{"compound": "Al(CH3)F(ads) → Al(CH3)(ads) + F(ads) on the Ru(0001) surface", "method": "rev-vdW-DF2", "remark": "this method puts whole depositions too far uphill", "reaction energy with each species adsorbed separately [eV]": 0.92}
{"compound": "decomposition step of surface-bound cyclic CH2CH2CH2CH2CH to cyclic CH2CH2CH2CHCH plus adsorbed H on Mo(110)", "method": "optB88-vdW//rev-vdW-DF2", "remark": "not checked against measurements", "reaction energy with each species adsorbed separately [eV]": -0.59}
{"compound": "amorphous SiO2 with 4.1 OH per nm²", "system": "reaction O-H* + Hf(MeCp)2Me(OMe) → O-Hf(MeCp)2Me* + MeOH (Hf(MeCp)2Me(OMe) = methoxo(methyl)bis(methylcyclopentadienyl)hafnium) at a full inhibitor layer of butylphosphonic acid (bound by BuPO3H2 + OH* → PC4H10O3* + H2O; 3.4 per nm²), 1.45 nm² cell", "method": "rev-vdW-DF2//r2SCAN+rVV10", "remark": "not checked against measurements; one patch of a glass that a learned potential made; the separated products may be too high; the slab has a lower form", "reaction energy from the separated reactants to the separated products [eV]": 2.50}
{"compound": "the reaction Rh(cyclo[CH2CH2CHCHCH2CHCHCH])* → Rh* + cyclo[CH2CH2CHCHCH2CHCHCH]* on Rh(111)", "method": "r2SCAN+rVV10//rev-vdW-DF2", "remark": "this method puts whole depositions too far uphill; the slab's lower magnetic state isn't used", "reaction energy with each species adsorbed separately [eV]": -0.02}
{"compound": "CH2CHCH2(ads) → CH2CCH2(ads) + H(ads) on the Ir(211) surface", "method": "rev-vdW-DF2", "remark": "not checked against measurements", "reaction energy with each species adsorbed separately [eV]": 0.14}
{"compound": "bare W(110)", "system": "reaction benzaldehyde → C7H5O* + H* (by C-H scission), 1.13 nm² cell", "method": "r2SCAN+rVV10", "remark": "not checked against measurements", "reaction energy before product desorption, relative to the separated reactants, with the surface annealed [eV]": -5.31}
{"compound": "elementary step NH3* + Cl* → NH2* + HCl* on Al/Rh-terminated RhAl(110)", "method": "optB88-vdW//rev-vdW-DF2", "remark": "not checked against measurements", "reaction energy with each species adsorbed separately [eV]": 1.32}